Formula	Symmetry	System	Method	Remark	Result	experimental value
YRhGa	No. 62	-	r2SCAN meta-GGA	-	total magnetic moment per atom 0.00 μB/atom	-
Bi3FeO6	Cmc21	-	r2SCAN meta-GGA	-	cell volume per atom 15.3 Å³ per atom	-
CrNiSi	Pnma	-	r2SCAN meta-GGA	-	cell volume per atom 12.3 Å³ per atom	-
MnGa2F6	C2/c	-	derived from the RPA on the spins' coupling (on r²SCAN+U's orbitals)	too small to rank the orders	RPA energy of the ferromagnetic state relative to the most stable antiparallel order -0.1 meV per magnetic atom	-
Hg2BeTe3	No. 44	(100) slab	r2SCAN meta-GGA	-	surface energy 0.17 J m-2	-
Fe3Pd4Cu	No. 123	(104) slab	r2SCAN meta-GGA	-	WF 4.67 eV	-
Zr3V3C	No. 227	(311) slab	r2SCAN meta-GGA	-	surface energy 2.04 J m-2	-
Li4Ca3Si2N6	No. 12	-	HSE06 hybrid DFT	-	calculated bandgap 3.52 eV	-
Y2MgSe4 spinel	-	(100) slab	r2SCAN meta-GGA	-	surface energy 0.55 J m-2	-
CaLa2Bi2	No. 62	nonmagnetic calculation	r2SCAN meta-GGA	-	calculated bandgap 0.00 eV	-
chalcopyrite AgGaTe2	-	-	r²SCAN0	-	ΔHf -0.45 eV atom⁻¹	formation enthalpy = -119.6 kJ/mol (298 K, EMF)
MnFeGe2	No. 4	double counting: fixed, bands: r2scan, kelvin: 600	r²SCAN+DMFT at 600 K with a fixed double counting, paramagnetic	-	PM-state E_gap (DMFT) 0.0 eV; DMFT persistent local moment 1.64 μB; maximum DMFT instantaneous local moment √⟨m_z²⟩ 2.48 μB	-
Pt3Si	No. 12	compare: mixture	BEEF-vdW against the same mixture relaxed again	-	reaction energy for formation from competing phases with the BEEF-vdW functional 29 meV per atom	-
Th2SnN2	No. 139	-	derived from the RPA on the volume (on r²SCAN's orbitals)	-	thorium mass per unit volume (RPA) 6.70 g/cc	-
Cu3In	P63/mmc	-	r2SCAN meta-GGA	-	total magnetic moment per atom 0.00 μB/atom	-
rocksalt BaTe	-	(100) slab	r²SCAN+rVV10	-	valence band maximum below the vacuum level 4.52 eV	BaTe (cubic, Fm-3m): ionisation energy = 4.8 eV (298 K, photoelectric threshold)